crystal & space group & theory & remark & ΔH_mix relative to YB2 (P6/mmm) and HfB2 (P6/mmm) [meV per atom] \\
\hline
Y2HfB6 & No. 166 & GGA-PBE & doubtful: it includes the strain energy of another functional's geometry & 31.11 \\